DFT results

single-layer CuGaP₂Se₆ with the CuInP₂S₆ structure, in a form with no polar shift, on the polar form's lattice | GGA-PBEsol (remark: not checked against measurements) | total energy referenced to the polar configuration: 28.77 meV per 10-atom cell
single-layer AgLaP₂S₆ with the CuInP₂S₆ structure, in a form with no polar shift, on the polar form's lattice | HSE06 on r²SCAN+rVV10 geometries (remark: not checked against measurements) | total energy referenced to the polar configuration: 155.84 meV per 10-atom cell
single-layer CuSbP₂Se₆ with the CuInP₂S₆ structure, in a form with no polar shift, on its own relaxed lattice | LDA (remark: not checked against measurements) | total energy referenced to the polar configuration: 39.38 meV per 10-atom cell